Calculated properties

At the r2SCAN+rVV10 level, NpI5 [P-1, triclinic] shows a distance between the nearest neptunium and iodine atoms of 2.88 angstrom.